DFT (r2SCAN) predicts that HgZnSe2 (P3m1) (-0.8% biaxial strain in the (10-10) plane) has an energy relative to the unstrained cell of 0.964 meV/atom and a mean in-plane stress, positive in tension of -0.701 GPa.
MACE-MPA-0 (machine-learned potential) gives PdNi2ZnSb4 (P2/m) (+1.5% biaxial strain in the (100) plane) an energy relative to the unstrained cell of 4.157 meV/atom and a mean in-plane stress, positive in tension of 2.200 GPa.